DFT results

PBEsol run on Co-Zn compound CoZn (P-6m2, No. 187), (11-20) facet, 3.8 Å thin film finished: vacuum work function = 4.04 eV
r²SCAN run on NbMoSe4 (niobium molybdenum selenide) (Pmmn, No. 59), isolated sheet, layer count 2 finished: vacuum work function = 5.67 eV
HSE06 run on Sb6SSe4Te4, Si-on-Sb substitution (site 3 of 4) in a sheet, 16.7% Si substitution (remark: doubtful: a missing or small moment may come from starting with too little spin, or none) finished: vacuum work function = 4.90 eV
PBE run on La-Y compound LaY (R-3m, No. 166), (10-10) facet, 4.2 Å thin film finished: vacuum work function = 2.97 eV
r²SCAN run on Nb2MoSi6 (niobium molybdenum silicide) (C222, No. 21), (0 0 1) facet, 19.6 Å thin film finished: vacuum work function = 3.88 eV
LDA run on Ba-Tl compound BaTl2 (P6_3/mmc, No. 194), (10-10) facet, 9.1 Å thin film finished: vacuum work function = 4.16 eV
r2SCAN+D3(BJ)-ATM run on rhombohedral Bi (R-3m), (10-11) surface, 15.1 Å film finished: vacuum work function = 4.35 eV; vs measured: Bi (R-3m): work function = 4.22 eV (relatively uncertain value, photoemission)
PBE run on MnP-type nickel germanide (0 0 1), 8.6 Å thin film finished: vacuum work function = 4.52 eV
rev-vdW-DF2 run on GeSb2Se2Te2 (R3m), sheet, 2 layers (remark: doubtful) finished: vacuum work function = 5.95 eV
PBE run on Mo2AsP (1 0 0) (Pmn2_1, No. 31), 9.9 Å thin film finished: vacuum work function = 4.37 eV
LDA run on AuCu3Sn4 (C2/m), (010) surface, 6.4 Å film finished: vacuum work function = 4.47 eV
PBEsol run on Cr-Co-Cu compound CrCoCu (Imm2, No. 44), (1 0 0) facet, 3.7 Å thin film (remark: doubtful) finished: vacuum work function = 4.44 eV